With r2SCAN, we obtain for TiMgLa2O6 in R-3, No. 148 an in-plane (ab) electron effective mass of 3.1 m₀ and an electron effective mass along c of 2.8 m₀.